DFT results

## outward migration of F at the C54-phase TiSi2(131) surface with mixed Si/Ti termination, axes a < b < c, the most weakly bound atom of an adsorbed layer of 9.5 F atoms/nm² (7 per cell), with the others left on the surface, from its most stable site up to 2.15 Å deep to that on the surface
rev-vdW-DF2 results
remark: not checked against measurements; metastable, as a structure with a displaced host atom lies over 1 eV lower; rough, as the saddle is mainly a motion of other atoms; the saddle leads to a state with another adatom moved
barrier zero-point correction ΔZPE: -0.02 eV
kinetic prefactor (300 °C): 5.8e+12 s⁻¹